Relaxed structures from a DFT study of Mn substituting for Ni at the coincidence interface of NiAl(110) with Si-terminated 3C-SiC(111)

They can include metastable forms and reference structures, such as a clean host or a free molecule. Learned potentials proposed many of the starting structures, and made any amorphous part.

A periodic cell (Al60C56MnNi59Si56, net moment 3.4 μB), relaxed in r2SCAN with the first 48 atoms held:
232
Lattice="0 8.0993 0 -14.3177 0 0 -0.8607 0.5559 22.5271" pbc="T T T"
Ni -14.124 4.299 0.047
Ni -2.781 4.528 0.047
Al -9.763 6.338 0.011
Al -7.002 6.496 0.005
Ni -11.021 0.296 0.065
Ni -5.818 0.423 0.099
Ni -11.247 4.211 0.06
Ni -5.642 4.622 0.052
Ni -8.423 0.362 0.175
Si -0.983 2.911 19.941
Si -4.018 3.498 19.939
Si -2.995 0.574 19.981
Si -6.059 1.154 20.046
Si -12.248 2.318 19.992
Si -7.07 4.089 19.998
Si -10.185 4.643 19.998
Si -13.252 5.197 19.985
Si -1.98 5.768 19.963
Si -5.034 6.35 19.972
Si -8.126 6.944 19.963
Si -11.228 7.547 19.997
Si -14.271 8.115 19.969
Si -9.154 1.729 20.083
C -5.705 2.917 20.533
C -12.92 6.954 20.512
C -13.958 1.771 20.632
C -2.678 2.324 20.575
C -11.867 4.051 20.627
C -14.94 4.632 20.563
C -3.672 5.217 20.558
C -6.752 5.821 20.614
C -9.829 6.373 20.64
C -1.64 7.537 20.566
C -7.776 0.564 20.729
C -10.888 1.192 20.685
C -8.787 3.513 20.653
C -4.682 8.102 20.661
Ni -14.864 0.825 22.399
Ni -3.714 1.017 22.411
Al -13.605 2.851 22.443
Al -10.721 2.905 22.385
Al -2.242 3.004 22.447
Ni -9.293 4.966 22.406
Al -13.447 6.874 22.447
Al -7.948 3.015 22.503
Al -5.167 3.062 22.468
Al -2.092 6.977 22.46
Al -5.022 7.127 22.519
Al -1.282 0.368 1.843
Al -12.696 0.322 1.909
Al -4.181 0.414 1.946
Ni -14.187 2.362 1.93
Ni -5.644 2.443 1.942
Ni -2.78 2.417 1.89
Ni -14.11 6.414 1.866
Ni -11.244 6.386 1.931
Ni -2.7 6.46 1.941
Ni -11.273 2.321 1.972
Ni -8.466 2.376 1.975
Al -12.708 4.368 1.981
Al -9.837 4.379 1.988
Al -7.042 4.434 1.997
Al -1.285 4.415 1.962
Al -4.18 4.453 1.995
Ni -8.417 6.449 2.03
Ni -5.595 6.497 2.029
Al -9.844 0.337 2.09
Al -7.033 0.392 2.112
Ni -2.707 0.349 3.906
Ni -14.179 0.375 3.893
Ni -5.56 0.339 4.035
Ni -11.324 0.371 4.008
Al -12.748 2.372 3.977
Al -9.863 2.382 4.036
Al -7.003 2.393 4.049
Al -4.159 2.386 4.002
Al -1.314 2.375 3.958
Ni -14.172 4.394 3.983
Ni -11.301 4.381 3.99
Ni -8.444 4.407 4.011
Ni -5.582 4.43 4.006
Ni -2.716 4.416 3.989
Al -12.73 6.427 3.975
Al -9.888 6.416 4.042
Al -4.127 6.441 4.004
Al -1.257 6.44 3.955
Ni -8.444 0.353 4.104
Al -7.018 6.427 4.061
Al -4.104 0.347 6.012
Al -1.285 0.349 5.963
Al -12.775 0.352 5.984
Al -9.904 0.352 6.046
Ni -14.199 2.388 5.995
Ni -11.327 2.377 6.026
Al -12.74 4.408 6.005
Al -9.881 4.403 6.044
Al -4.147 4.383 6.025
Al -1.289 4.396 5.993
Ni -14.171 6.408 6.016
Ni -5.559 6.414 6.039
Ni -2.689 6.408 6.015
Al -6.983 0.349 6.058
Ni -8.436 2.35 6.084
Ni -5.552 2.351 6.101
Ni -2.717 2.385 6.057
Al -7.013 4.383 6.052
Ni -11.335 6.439 6.067
Ni -8.458 6.44 6.08
Ni -5.526 0.281 8.034
Ni -2.676 0.295 8.046
Ni -14.186 0.383 7.993
Ni -11.351 0.404 8.017
Ni -8.439 0.351 8.027
Al -12.796 2.393 8.019
Ni -14.196 4.387 8.001
Ni -2.696 4.383 8.035
Al -4.098 6.389 8.033
Al -4.127 2.335 8.146
Al -9.903 2.386 8.076
Al -6.984 2.355 8.133
Al -1.315 2.359 8.072
Ni -11.35 4.398 8.06
Ni -8.457 4.385 8.096
Ni -5.567 4.387 8.069
Al -12.761 6.447 8.098
Al -9.91 6.434 8.098
Al -7.005 6.403 8.063
Al -1.233 6.42 8.059
Al -1.23 0.289 10.041
Al -12.759 0.388 10.012
Al -9.894 0.368 10.044
Ni -11.482 2.395 10.039
Al -12.758 4.443 10.019
Al -4.159 4.405 10.038
Al -1.251 4.441 10.041
Ni -5.497 6.39 10.023
Al -6.999 0.31 10.054
Ni -8.536 2.292 10.101
Ni -14.275 2.45 10.089
Al -9.907 4.427 10.052
Al -7.03 4.405 10.056
Ni -2.609 6.335 10.07
Ni -8.41 6.506 10.069
Al -4.133 8.34 10.061
Ni -11.312 6.569 10.18
Ni -5.556 2.227 10.258
Ni -14.079 6.469 10.321
Mn -2.721 2.311 10.602
Si -12.193 2.294 12.323
Si -5.132 6.342 12.339
Si -6.08 1.166 12.428
Si -9.133 1.737 12.378
Si -0.915 2.867 12.364
Si -13.294 5.243 12.434
Si -2.06 5.787 12.35
Si -8.165 6.89 12.379
Si -11.201 7.442 12.418
Si -14.261 8.006 12.429
Si -3.022 0.528 12.452
Si -4.101 3.456 12.466
Si -7.15 4.03 12.495
Si -10.203 4.629 12.49
C -7.787 0.555 13.039
C -10.844 1.125 13.016
C -13.9 1.689 13.011
C -2.676 2.304 12.993
C -11.92 4.04 13.049
C -0.671 4.62 13.029
C -3.745 5.205 13.039
C -4.735 8.075 13.046
C -5.774 2.884 13.117
C -8.841 3.454 13.112
C -6.793 5.779 13.088
C -9.838 6.351 13.125
C -12.892 6.928 13.131
C -1.662 7.494 13.071
Si -7.795 0.564 14.947
Si -10.858 1.141 14.933
Si -13.921 1.715 14.923
Si -2.684 2.305 14.931
Si -0.652 4.617 14.928
Si -3.725 5.201 14.935
Si -4.734 8.079 14.944
Si -5.765 2.881 14.997
Si -8.83 3.456 14.992
Si -11.901 4.037 14.951
Si -6.782 5.78 14.964
Si -9.838 6.356 14.988
Si -12.901 6.927 14.992
Si -1.662 7.501 14.955
C -1.318 1.155 15.54
C -2.35 4.047 15.538
C -12.557 0.578 15.578
C -4.383 1.725 15.564
C -7.462 2.3 15.612
C -10.532 2.88 15.592
C -13.601 3.46 15.552
C -5.414 4.63 15.584
C -8.475 5.202 15.605
C -11.538 5.773 15.601
C -14.612 6.353 15.573
C -3.365 6.936 15.565
C -6.429 7.521 15.581
C -9.493 8.105 15.591
Si -1.323 1.159 17.441
Si -13.596 3.472 17.449
Si -2.342 4.054 17.434
Si -12.567 0.581 17.467
Si -4.384 1.73 17.468
Si -7.452 2.306 17.511
Si -10.523 2.886 17.495
Si -5.405 4.632 17.468
Si -8.47 5.2 17.483
Si -11.541 5.776 17.484
Si -14.609 6.359 17.464
Si -3.358 6.942 17.457
Si -6.423 7.527 17.471
Si -9.496 8.111 17.483
C -3.018 0.584 18.079
C -6.085 1.151 18.125
C -12.232 2.32 18.103
C -0.98 2.899 18.053
C -4.032 3.479 18.051
C -7.104 4.06 18.103
C -10.168 4.629 18.111
C -13.24 5.201 18.079
C -1.991 5.792 18.061
C -5.059 6.38 18.083
C -8.128 6.956 18.093
C -11.19 7.532 18.104
C -14.274 8.119 18.069
C -9.155 1.739 18.161

A periodic cell (Al60C56MnNi59Si56, net moment 3.6 μB), relaxed in r2SCAN with the first 48 atoms held:
232
Lattice="0 8.0993 0 -14.3177 0 0 -0.8607 0.5559 22.5271" pbc="T T T"
Ni -14.124 4.299 0.047
Ni -2.781 4.528 0.047
Al -9.763 6.338 0.011
Al -7.002 6.496 0.005
Ni -11.021 0.296 0.065
Ni -5.818 0.423 0.099
Ni -11.247 4.211 0.06
Ni -5.642 4.622 0.052
Ni -8.423 0.362 0.175
Si -0.983 2.911 19.941
Si -4.018 3.498 19.939
Si -2.995 0.574 19.981
Si -6.059 1.154 20.046
Si -12.248 2.318 19.992
Si -7.07 4.089 19.998
Si -10.185 4.643 19.998
Si -13.252 5.197 19.985
Si -1.98 5.768 19.963
Si -5.034 6.35 19.972
Si -8.126 6.944 19.963
Si -11.228 7.547 19.997
Si -14.271 8.115 19.969
Si -9.154 1.729 20.083
C -5.705 2.917 20.533
C -12.92 6.954 20.512
C -13.958 1.771 20.632
C -2.678 2.324 20.575
C -11.867 4.051 20.627
C -14.94 4.632 20.563
C -3.672 5.217 20.558
C -6.752 5.821 20.614
C -9.829 6.373 20.64
C -1.64 7.537 20.566
C -7.776 0.564 20.729
C -10.888 1.192 20.685
C -8.787 3.513 20.653
C -4.682 8.102 20.661
Ni -14.864 0.825 22.399
Ni -3.714 1.017 22.411
Al -13.605 2.851 22.443
Al -10.721 2.905 22.385
Al -2.242 3.004 22.447
Ni -9.293 4.966 22.406
Al -13.447 6.874 22.447
Al -7.948 3.015 22.503
Al -5.167 3.062 22.468
Al -2.092 6.977 22.46
Al -5.022 7.127 22.519
Al -1.281 0.383 1.842
Al -12.696 0.339 1.909
Al -4.183 0.43 1.943
Ni -14.185 2.379 1.93
Ni -2.781 2.432 1.888
Ni -5.646 2.461 1.942
Ni -14.108 6.428 1.863
Ni -11.241 6.405 1.932
Ni -2.7 6.476 1.936
Ni -11.274 2.337 1.973
Ni -8.469 2.395 1.972
Al -12.704 4.387 1.977
Al -9.838 4.397 1.989
Al -1.289 4.432 1.96
Al -7.046 4.453 1.997
Al -4.182 4.472 1.995
Ni -8.421 6.469 2.034
Ni -5.603 6.514 2.026
Al -9.846 0.361 2.093
Al -7.038 0.414 2.11
Ni -14.175 0.419 3.889
Ni -2.712 0.384 3.901
Al -1.253 6.483 3.943
Ni -11.322 0.415 4.014
Ni -5.569 0.387 4.025
Al -12.745 2.415 3.977
Al -9.864 2.426 4.04
Al -4.161 2.429 4.002
Al -1.319 2.418 3.953
Ni -14.164 4.434 3.967
Ni -11.302 4.428 3.99
Ni -8.443 4.453 4.016
Ni -5.592 4.471 4.005
Ni -2.723 4.465 3.99
Al -12.731 6.471 3.973
Al -9.888 6.461 4.045
Al -4.138 6.485 3.996
Ni -8.444 0.398 4.109
Al -7.008 2.437 4.055
Al -7.019 6.472 4.065
Al -1.284 0.419 5.941
Al -12.781 0.42 5.987
Al -4.116 0.418 5.996
Ni -11.33 2.442 6.032
Ni -14.198 2.458 5.985
Al -12.743 4.476 6.005
Al -9.889 4.468 6.045
Al -4.162 4.454 6.015
Al -1.279 4.467 5.967
Ni -14.172 6.481 6.014
Ni -5.563 6.482 6.05
Ni -2.689 6.478 5.993
Al -9.903 0.422 6.055
Al -6.979 0.419 6.067
Ni -8.438 2.416 6.098
Ni -5.553 2.425 6.112
Ni -2.723 2.466 6.056
Al -7.012 4.451 6.066
Ni -11.339 6.513 6.064
Ni -8.46 6.507 6.081
Ni -8.434 0.424 8.042
Ni -2.676 0.358 7.974
Ni -14.214 0.494 7.99
Ni -11.365 0.484 8.016
Al -12.803 2.48 8.019
Ni -14.219 4.461 7.996
Ni -2.687 4.508 7.959
Al -4.093 6.481 8.022
Ni -5.508 0.394 8.064
Al -6.995 2.448 8.138
Al -1.342 2.45 8.067
Al -9.904 2.469 8.091
Ni -11.36 4.484 8.069
Ni -8.478 4.487 8.085
Ni -5.543 4.451 8.111
Al -12.783 6.531 8.093
Al -9.925 6.523 8.089
Al -6.99 6.5 8.059
Al -1.231 6.507 8.056
Al -4.098 2.432 8.162
Al -4.069 0.366 10.031
Al -1.28 0.42 10.015
Al -12.79 0.475 10.009
Ni -11.489 2.469 10.042
Al -12.795 4.53 10.015
Al -4.053 4.518 10.033
Al -1.297 4.466 10.016
Al -7.087 4.614 10.036
Ni -5.449 6.493 10.028
Ni -8.434 6.614 10.046
Al -6.985 0.39 10.072
Al -9.915 0.463 10.05
Ni -8.513 2.374 10.134
Ni -14.301 2.515 10.064
Al -9.933 4.528 10.053
Ni -2.589 6.421 10.077
Ni -11.342 6.663 10.147
Ni -14.133 6.582 10.317
Mn -5.63 2.55 10.561
Ni -2.748 2.356 10.72
Si -12.192 2.284 12.323
Si -2.051 5.792 12.347
Si -5.116 6.325 12.331
Si -9.133 1.711 12.39
Si -0.933 2.85 12.361
Si -13.289 5.226 12.433
Si -8.181 6.86 12.366
Si -11.204 7.428 12.407
Si -14.261 7.992 12.417
Si -3.026 0.55 12.46
Si -6.114 1.058 12.502
Si -4.042 3.439 12.478
Si -7.147 3.993 12.474
Si -10.202 4.602 12.488
C -10.847 1.109 13.021
C -13.904 1.678 13
C -0.673 4.611 13.02
C -3.734 5.191 13.037
C -7.814 0.511 13.074
C -2.657 2.295 13.061
C -5.756 2.832 13.054
C -8.83 3.43 13.109
C -11.918 4.023 13.054
C -6.788 5.745 13.063
C -9.844 6.326 13.121
C -12.893 6.915 13.126
C -1.666 7.499 13.067
C -4.722 8.044 13.069
Si -10.859 1.128 14.934
Si -13.923 1.704 14.918
Si -0.652 4.608 14.925
Si -3.717 5.188 14.936
Si -7.806 0.538 14.966
Si -2.674 2.296 14.961
Si -5.756 2.856 14.979
Si -8.825 3.44 14.99
Si -11.899 4.025 14.952
Si -6.782 5.758 14.95
Si -9.841 6.34 14.985
Si -12.9 6.917 14.986
Si -1.66 7.495 14.955
Si -4.726 8.059 14.96
C -13.601 3.45 15.55
C -12.558 0.568 15.575
C -1.312 1.142 15.554
C -4.382 1.711 15.568
C -7.454 2.283 15.601
C -10.529 2.868 15.591
C -2.346 4.041 15.551
C -5.412 4.607 15.565
C -8.473 5.187 15.599
C -11.539 5.762 15.601
C -14.611 6.344 15.569
C -3.36 6.921 15.571
C -6.428 7.498 15.58
C -9.5 8.088 15.6
Si -1.319 1.151 17.447
Si -13.595 3.465 17.447
Si -2.339 4.051 17.44
Si -12.567 0.575 17.466
Si -4.386 1.723 17.472
Si -7.448 2.298 17.508
Si -10.521 2.879 17.494
Si -5.405 4.619 17.461
Si -8.469 5.192 17.481
Si -11.542 5.77 17.484
Si -14.607 6.353 17.462
Si -3.355 6.933 17.461
Si -6.423 7.514 17.471
Si -9.499 8.102 17.488
C -4.031 3.473 18.05
C -3.019 0.578 18.08
C -6.085 1.141 18.124
C -12.231 2.314 18.101
C -0.978 2.894 18.055
C -7.102 4.052 18.099
C -10.167 4.623 18.109
C -13.239 5.195 18.078
C -1.988 5.788 18.065
C -5.057 6.369 18.08
C -8.128 6.948 18.093
C -11.191 7.525 18.105
C -14.271 8.112 18.071
C -9.153 1.732 18.158

A periodic cell (Al60C56MnNi59Si56, net moment 3.2 μB), relaxed in r2SCAN with the first 48 atoms held:
232
Lattice="0 8.0993 0 -14.3177 0 0 -0.8607 0.5559 22.5271" pbc="T T T"
Ni -14.124 4.299 0.047
Ni -2.781 4.528 0.047
Al -9.763 6.338 0.011
Al -7.002 6.496 0.005
Ni -11.021 0.296 0.065
Ni -5.818 0.423 0.099
Ni -11.247 4.211 0.06
Ni -5.642 4.622 0.052
Ni -8.423 0.362 0.175
Si -0.983 2.911 19.941
Si -4.018 3.498 19.939
Si -2.995 0.574 19.981
Si -6.059 1.154 20.046
Si -12.248 2.318 19.992
Si -7.07 4.089 19.998
Si -10.185 4.643 19.998
Si -13.252 5.197 19.985
Si -1.98 5.768 19.963
Si -5.034 6.35 19.972
Si -8.126 6.944 19.963
Si -11.228 7.547 19.997
Si -14.271 8.115 19.969
Si -9.154 1.729 20.083
C -5.705 2.917 20.533
C -12.92 6.954 20.512
C -13.958 1.771 20.632
C -2.678 2.324 20.575
C -11.867 4.051 20.627
C -14.94 4.632 20.563
C -3.672 5.217 20.558
C -6.752 5.821 20.614
C -9.829 6.373 20.64
C -1.64 7.537 20.566
C -7.776 0.564 20.729
C -10.888 1.192 20.685
C -8.787 3.513 20.653
C -4.682 8.102 20.661
Ni -14.864 0.825 22.399
Ni -3.714 1.017 22.411
Al -13.605 2.851 22.443
Al -10.721 2.905 22.385
Al -2.242 3.004 22.447
Ni -9.293 4.966 22.406
Al -13.447 6.874 22.447
Al -7.948 3.015 22.503
Al -5.167 3.062 22.468
Al -2.092 6.977 22.46
Al -5.022 7.127 22.519
Al -1.276 0.334 1.846
Al -12.686 0.283 1.906
Ni -14.179 2.322 1.929
Ni -5.633 2.401 1.946
Ni -2.771 2.385 1.891
Ni -11.238 6.346 1.927
Ni -14.104 6.376 1.864
Ni -2.69 6.422 1.947
Al -4.165 0.376 1.951
Ni -11.259 2.283 1.974
Ni -8.45 2.33 1.986
Al -12.699 4.321 1.983
Al -9.825 4.334 1.985
Al -7.028 4.39 1.996
Al -4.17 4.41 1.993
Al -1.275 4.371 1.961
Ni -8.402 6.403 2.023
Ni -5.578 6.459 2.029
Al -9.833 0.286 2.089
Al -7.018 0.34 2.112
Ni -2.681 0.244 3.923
Ni -14.158 0.272 3.889
Ni -5.536 0.241 4.039
Ni -11.308 0.27 4.003
Al -12.739 2.271 3.982
Al -9.847 2.278 4.038
Al -4.126 2.286 4.009
Al -1.286 2.275 3.969
Ni -14.151 4.302 3.985
Ni -11.284 4.274 3.996
Ni -8.42 4.297 4.009
Ni -5.557 4.323 4.004
Ni -2.69 4.32 3.987
Al -12.708 6.328 3.971
Al -9.862 6.315 4.034
Al -4.112 6.339 4.003
Al -1.231 6.342 3.951
Ni -8.417 0.253 4.101
Al -6.976 2.293 4.051
Al -6.994 6.324 4.059
Al -12.745 0.198 5.991
Al -9.875 0.202 6.036
Al -4.071 0.196 6.01
Al -1.235 0.196 5.973
Ni -14.17 2.233 6.044
Ni -11.313 2.226 6.024
Al -12.717 4.25 6.008
Al -4.113 4.225 6.024
Al -1.251 4.235 5.996
Al -9.846 4.254 6.039
Ni -2.657 6.246 5.992
Ni -14.136 6.254 6.009
Ni -5.529 6.264 6.043
Al -6.952 0.198 6.061
Ni -8.399 2.205 6.07
Ni -5.513 2.191 6.095
Ni -2.663 2.218 6.081
Al -6.976 4.24 6.052
Ni -11.298 6.273 6.051
Ni -8.424 6.293 6.079
Ni -11.3 0.207 8.004
Al -9.873 2.197 8.043
Ni -14.152 4.169 8.026
Ni -11.31 4.192 8.036
Ni -2.645 4.196 8.019
Al -4.068 6.196 8.029
Al -1.195 6.194 8.033
Ni -5.475 8.223 8.033
Ni -2.631 8.16 7.996
Ni -8.41 8.283 8.023
Al -4.057 2.145 8.148
Al -12.758 2.167 8.056
Al -6.949 2.176 8.12
Ni -8.417 4.197 8.085
Ni -5.519 4.184 8.081
Al -12.689 6.221 8.079
Al -9.865 6.242 8.101
Al -6.966 6.227 8.075
Ni -14.136 8.226 8.051
Al -1.263 2.127 8.159
Ni -11.387 2.188 10.045
Al -1.245 4.127 10.05
Al -12.684 4.195 10.035
Al -9.844 4.203 10.031
Al -4.093 4.183 10.027
Ni -2.562 6.11 10.028
Ni -5.448 6.232 10.027
Al -12.632 8.14 10.022
Al -9.836 8.25 10.022
Al -6.947 8.23 10.048
Al -4.058 8.167 10.049
Ni -8.538 2.117 10.062
Al -6.974 4.211 10.054
Ni -14.057 6.105 10.141
Ni -8.365 6.325 10.104
Al -1.28 8.131 10.052
Ni -5.527 2.052 10.191
Ni -11.198 6.268 10.281
Ni -2.692 2.064 10.496
Mn -14.09 1.998 10.573
Si -9.16 1.77 12.345
Si -12.197 2.355 12.341
Si -2.091 5.831 12.328
Si -5.145 6.359 12.341
Si -6.108 1.193 12.408
Si -13.34 5.271 12.386
Si -8.177 6.915 12.394
Si -11.228 7.475 12.421
Si -14.302 8.111 12.415
Si -3.05 0.617 12.455
Si -1.068 2.946 12.472
Si -4.117 3.457 12.474
Si -7.17 4.074 12.493
Si -10.245 4.696 12.468
C -7.816 0.587 13.029
C -10.871 1.162 13.011
C -13.957 1.786 12.985
C -11.948 4.094 13.05
C -0.714 4.687 13.046
C -3.763 5.227 13.036
C -1.69 7.55 13.044
C -4.756 8.107 13.036
C -2.736 2.343 13.116
C -5.803 2.909 13.114
C -8.877 3.498 13.083
C -6.809 5.811 13.102
C -9.859 6.396 13.131
C -12.945 6.981 13.081
Si -7.816 0.592 14.939
Si -10.877 1.174 14.928
Si -13.953 1.765 14.925
Si -11.923 4.075 14.948
Si -0.679 4.66 14.941
Si -3.741 5.224 14.935
Si -1.682 7.535 14.94
Si -4.754 8.107 14.938
Si -2.72 2.332 14.994
Si -5.788 2.904 14.993
Si -8.855 3.488 14.973
Si -6.798 5.806 14.969
Si -9.857 6.388 14.992
Si -12.933 6.965 14.964
C -12.584 0.614 15.556
C -1.333 1.181 15.552
C -4.417 1.744 15.59
C -7.488 2.328 15.602
C -10.555 2.912 15.585
C -13.622 3.499 15.551
C -2.368 4.08 15.565
C -5.431 4.652 15.585
C -8.496 5.228 15.602
C -11.565 5.812 15.588
C -14.632 6.392 15.57
C -3.381 6.963 15.557
C -6.449 7.548 15.58
C -9.514 8.135 15.59
Si -1.33 1.172 17.448
Si -2.353 4.075 17.447
Si -12.581 0.6 17.459
Si -4.405 1.743 17.48
Si -7.467 2.323 17.506
Si -10.535 2.905 17.49
Si -13.608 3.491 17.451
Si -5.416 4.646 17.467
Si -8.483 5.215 17.481
Si -11.557 5.798 17.478
Si -14.619 6.381 17.463
Si -3.368 6.959 17.453
Si -6.435 7.543 17.469
Si -9.508 8.129 17.482
C -3.028 0.598 18.081
C -6.102 1.164 18.13
C -12.243 2.335 18.099
C -0.988 2.914 18.056
C -4.043 3.492 18.056
C -7.115 4.073 18.102
C -10.182 4.646 18.106
C -13.251 5.218 18.076
C -1.999 5.812 18.065
C -5.068 6.394 18.081
C -8.139 6.969 18.091
C -11.202 7.549 18.098
C -14.28 8.134 18.072
C -9.167 1.755 18.159

A periodic cell (Al60C56MnNi59Si56, net moment 4 μB), relaxed in r2SCAN with the first 48 atoms held:
232
Lattice="0 8.0993 0 -14.3177 0 0 -0.8607 0.5559 22.5271" pbc="T T T"
Ni -14.124 4.299 0.047
Ni -2.781 4.528 0.047
Al -9.763 6.338 0.011
Al -7.002 6.496 0.005
Ni -11.021 0.296 0.065
Ni -5.818 0.423 0.099
Ni -11.247 4.211 0.06
Ni -5.642 4.622 0.052
Ni -8.423 0.362 0.175
Si -0.983 2.911 19.941
Si -4.018 3.498 19.939
Si -2.995 0.574 19.981
Si -6.059 1.154 20.046
Si -12.248 2.318 19.992
Si -7.07 4.089 19.998
Si -10.185 4.643 19.998
Si -13.252 5.197 19.985
Si -1.98 5.768 19.963
Si -5.034 6.35 19.972
Si -8.126 6.944 19.963
Si -11.228 7.547 19.997
Si -14.271 8.115 19.969
Si -9.154 1.729 20.083
C -5.705 2.917 20.533
C -12.92 6.954 20.512
C -13.958 1.771 20.632
C -2.678 2.324 20.575
C -11.867 4.051 20.627
C -14.94 4.632 20.563
C -3.672 5.217 20.558
C -6.752 5.821 20.614
C -9.829 6.373 20.64
C -1.64 7.537 20.566
C -7.776 0.564 20.729
C -10.888 1.192 20.685
C -8.787 3.513 20.653
C -4.682 8.102 20.661
Ni -14.864 0.825 22.399
Ni -3.714 1.017 22.411
Al -13.605 2.851 22.443
Al -10.721 2.905 22.385
Al -2.242 3.004 22.447
Ni -9.293 4.966 22.406
Al -13.447 6.874 22.447
Al -7.948 3.015 22.503
Al -5.167 3.062 22.468
Al -2.092 6.977 22.46
Al -5.022 7.127 22.519
Al -1.277 0.374 1.84
Al -12.69 0.327 1.907
Al -4.176 0.419 1.941
Ni -14.179 2.366 1.928
Ni -5.643 2.448 1.938
Ni -2.777 2.423 1.885
Ni -14.104 6.42 1.863
Ni -11.238 6.393 1.928
Ni -2.694 6.465 1.934
Ni -11.269 2.326 1.974
Ni -8.466 2.381 1.973
Al -12.7 4.373 1.979
Al -9.836 4.383 1.988
Al -7.044 4.438 1.991
Al -1.281 4.418 1.959
Al -4.176 4.459 1.991
Ni -8.418 6.454 2.028
Ni -5.597 6.501 2.023
Al -9.843 0.344 2.091
Al -7.034 0.398 2.106
Ni -14.163 0.381 3.883
Ni -2.698 0.352 3.899
Al -1.243 6.45 3.941
Ni -11.315 0.382 4.012
Ni -5.563 0.354 4.015
Al -12.738 2.381 3.979
Al -9.857 2.394 4.039
Al -7.001 2.405 4.045
Al -4.152 2.398 3.99
Al -1.303 2.385 3.953
Ni -14.153 4.403 3.972
Ni -11.295 4.393 3.994
Ni -8.438 4.418 4.009
Ni -5.588 4.441 3.99
Ni -2.706 4.433 3.985
Al -12.719 6.438 3.972
Al -9.879 6.428 4.04
Al -4.129 6.452 3.987
Ni -8.437 0.366 4.102
Al -7.014 6.439 4.055
Al -1.264 0.369 5.938
Al -12.765 0.372 5.995
Al -9.887 0.372 6.049
Al -4.106 0.367 5.977
Ni -14.179 2.404 5.998
Ni -11.314 2.393 6.034
Ni -2.715 2.41 6.038
Al -12.732 4.426 6.018
Al -9.868 4.421 6.047
Al -4.154 4.403 5.991
Al -1.261 4.415 5.974
Ni -14.154 6.431 6.002
Ni -5.557 6.434 6.031
Ni -2.686 6.423 5.987
Al -6.967 0.369 6.056
Ni -8.421 2.369 6.087
Ni -5.546 2.372 6.087
Al -7.003 4.402 6.051
Ni -11.317 6.457 6.057
Ni -8.442 6.459 6.076
Ni -2.677 0.293 7.948
Ni -2.702 4.439 7.946
Ni -5.487 0.317 8.031
Ni -14.201 0.413 8.038
Ni -11.324 0.436 8.018
Ni -8.406 0.373 8.027
Al -12.781 2.424 8.02
Al -1.319 2.387 8.029
Al -4.091 6.413 8.018
Al -1.248 6.445 8.008
Al -9.872 2.413 8.08
Al -6.959 2.38 8.137
Al -4.091 2.357 8.141
Ni -14.203 4.429 8.055
Ni -11.324 4.42 8.07
Ni -8.434 4.414 8.1
Ni -5.531 4.395 8.062
Al -6.973 6.426 8.061
Al -12.741 6.472 8.063
Al -9.887 6.46 8.091
Al -6.952 0.336 10.046
Al -4.076 0.304 10.032
Al -9.855 0.39 10.039
Al -1.344 0.43 10.022
Al -12.731 0.458 10.004
Ni -11.43 2.419 10.041
Al -1.396 4.307 9.997
Al -12.72 4.421 10.044
Al -4.114 4.377 10.017
Ni -5.443 6.41 10.023
Ni -8.509 2.326 10.115
Ni -14.28 2.457 10.052
Al -6.994 4.44 10.053
Al -9.879 4.474 10.061
Ni -2.579 6.346 10.055
Ni -8.38 6.538 10.056
Ni -11.324 6.619 10.139
Ni -5.516 2.275 10.262
Mn -14.156 6.475 10.37
Ni -2.773 2.308 10.876
Si -12.191 2.283 12.322
Si -2.064 5.794 12.347
Si -5.135 6.34 12.329
Si -6.092 1.16 12.429
Si -9.139 1.728 12.38
Si -0.953 2.861 12.381
Si -8.174 6.886 12.37
Si -11.213 7.428 12.395
Si -14.293 8.044 12.45
Si -3.041 0.544 12.494
Si -4.109 3.436 12.491
Si -7.157 4.018 12.492
Si -10.197 4.615 12.493
Si -13.274 5.179 12.472
C -7.797 0.547 13.041
C -10.854 1.109 13.014
C -13.913 1.703 13.015
C -0.681 4.614 13.03
C -3.748 5.199 13.029
C -2.686 2.303 13.062
C -5.784 2.875 13.125
C -8.844 3.442 13.119
C -11.906 4.015 13.07
C -6.799 5.772 13.08
C -9.848 6.343 13.119
C -12.918 6.913 13.099
C -1.68 7.501 13.085
C -4.748 8.073 13.05
Si -7.802 0.559 14.947
Si -10.864 1.132 14.93
Si -13.932 1.716 14.93
Si -0.663 4.613 14.936
Si -3.731 5.197 14.935
Si -4.744 8.078 14.95
Si -2.693 2.303 14.963
Si -5.773 2.875 15.004
Si -8.833 3.448 14.995
Si -11.899 4.025 14.964
Si -6.789 5.775 14.959
Si -9.845 6.351 14.982
Si -12.917 6.92 14.979
Si -1.673 7.5 14.967
C -12.567 0.57 15.568
C -1.323 1.152 15.555
C -4.393 1.72 15.578
C -7.468 2.293 15.617
C -10.535 2.869 15.598
C -13.607 3.458 15.557
C -2.357 4.048 15.551
C -5.42 4.627 15.582
C -8.482 5.198 15.602
C -11.548 5.77 15.593
C -14.621 6.35 15.573
C -3.375 6.933 15.568
C -6.438 7.515 15.581
C -9.5 8.099 15.591
Si -1.325 1.156 17.45
Si -2.346 4.056 17.442
Si -12.571 0.577 17.464
Si -4.391 1.727 17.476
Si -7.456 2.303 17.514
Si -10.525 2.881 17.498
Si -13.6 3.47 17.453
Si -5.409 4.63 17.468
Si -8.474 5.198 17.482
Si -11.546 5.775 17.482
Si -14.612 6.357 17.466
Si -3.364 6.94 17.46
Si -6.428 7.524 17.471
Si -9.5 8.108 17.483
C -3.022 0.582 18.082
C -6.09 1.147 18.128
C -12.236 2.316 18.101
C -0.983 2.899 18.056
C -4.036 3.478 18.053
C -7.107 4.057 18.102
C -10.173 4.627 18.108
C -13.243 5.199 18.078
C -1.994 5.793 18.064
C -5.063 6.378 18.084
C -8.132 6.953 18.093
C -11.194 7.53 18.102
C -14.275 8.117 18.07
C -9.158 1.735 18.163
